{"formula": "Ag₂TeSe₂S", "sg": "#9", "xc": "r2SCAN and r2SCAN+rVV10", "largest electro-optic tensor element r_ij [pm/V]": 27.9, "(n³r)_max [pm/V]": 1336, "max. EO figure of merit n³r/ε_r (ε_r parallel to the field) [pm/V]": 61.0}
{"formula": "Ca₆Si₂O", "sg": "#225", "case": "free holes", "xc": "HSE06 with spin–orbit coupling", "thermopower at 600 K for a doping level of 1e+18 cm⁻³ [uV/K]": 640, "thermopower at 600 K for a doping level of 1e+19 cm⁻³ [uV/K]": 545, "thermopower at 600 K for a doping level of 1e+20 cm⁻³ [uV/K]": 349, "thermopower at 600 K for a doping level of 1e+21 cm⁻³ [uV/K]": 164}
{"formula": "CaInVF₆", "sg": "#149", "xc": "r2SCAN+U and HSE06", "maximum e_33 over all directions [C/m²]": 0.50, "maximum longitudinal piezoelectric strain constant [pC/N]": 30.9, "maximum shear piezoelectric coefficient d [pC/N]": 64.1, "unsigned hydrostatic piezo coefficient d_h [pC/N]": 0.0, "piezoelectric voltage constant g_33 maximized over crystal orientation [mV m/N]": 257, "maximum k_t² [%]": 4.1}
{"formula": "SrZn₂Ti₂O₇", "sg": "#44", "xc": "DFT-r2SCAN", "remark": "signs depend on the cell's orientation", "e15 [C/m²]": 0.89, "e24 [C/m²]": 0.82, "e31 [C/m²]": -0.30, "e32 [C/m²]": 0.15, "e33 [C/m²]": 1.44}
{"formula": "Ca2ZnBiSb", "sg": "Cmc21", "case": "at 300 K", "xc": "r2SCAN+rVV10", "cubic anharmonicity of the forces at classical thermal amplitudes as a percentage of the harmonic term": 20, "percent of heat-carrying phonon scattering due to four-phonon processes": 14, "percentage contribution of tunneling to thermal conductivity": 10}
{"formula": "BaZnGeSe₄", "sg": "#40", "xc": "r2SCAN and r2SCAN+rVV10", "remark": "signs depend on the cell's orientation", "electro-optic coefficient r42 [pm/V]": 4.12, "electro-optic coefficient r51 [pm/V]": -4.05, "electro-optic coefficient r23 [pm/V]": 4.02, "electro-optic coefficient r13 [pm/V]": -3.93, "electro-optic coefficient r33 [pm/V]": 0.24}
{"formula": "TbOCl", "sg": "#129", "case": "temperature: 600 K", "xc": "DFT-r2SCAN", "median group speed of heat-carrying modes in the direction of poorest heat conduction [km s⁻¹]": 1.2, "κ-weighted median phonon lifetime for transport along the least conductive direction [ps]": 2.5}
{"formula": "In₃AsSe₃", "sg": "#31", "xc": "r2SCAN and r2SCAN+rVV10", "ω_LO,max [1/cm]": 251}